Calculated properties

Within DFT-HSE06, the point defect Co_Si in diamond cubic Si (charge 0, spin 1/2, about C3v symmetry, nucleus: Si with 1 Co at 2.33 Å and 3 Si at 2.34 to 2.38 Å, 2.33 Å from the atom with the most spin, mean of 3 alike) (remark: not fully relaxed; may be spin-contaminated; the isotropic part lacks core polarization) is found to have a ²⁹Si principal hyperfine coupling constant (smallest in magnitude) of 76.2 MHz, a ²⁹Si hyperfine parameter A2 (principal values ordered by magnitude) of 76.4 MHz and a silicon-29 hyperfine interaction along the principal axis of strongest coupling of 146 MHz.